Calculated properties

When a gallium monovacancy in GaAs (gallium(III) arsenide) (charge -2, spin 1/2, about C3v symmetry, nucleus: As with 3 Ga at 2.43 to 2.44 Å, 3.7 Å from the atom with the most spin, mean of 3 alike) is calculated with DD-PBE0 on HSE06 geometries (remark: sensitive to the k-mesh; the isotropic part lacks core polarization), the ⁷⁵As isotropic hfcc is 59.3 MHz and the ⁷⁵As anisotropic hyperfine constant b (A∥ = a + 2b) is 10.2 MHz.